{"compound": "Ca3Al3Si2TaO14", "space_group": "#150", "method": "G0W0+BSE", "exciton binding energy (lowest direct state) [eV]": 1.631, "lowest bright exciton energy [eV]": 6.210, "BSE refractive index at 589 nm": 1.765}
{"compound": "wolframite-type NiMoO4", "system": "pressurized to 20 GPa", "method": "HSE06+BSE", "exciton binding energy (lowest direct state) [eV]": 1.117}
{"compound": "triclinic CuWO4", "space_group": "P-1", "method": "HSE06+BSE", "exciton binding energy (lowest direct state) [eV]": 2.339}
{"compound": "Sc6TeO12", "space_group": "R-3", "system": "at 4 GPa", "method": "G0W0+BSE", "exciton binding energy (lowest direct state) [eV]": 0.716, "reflectance (589 nm) [%]": 12.74, "refractive index n (λ = 589 nm)": 2.110}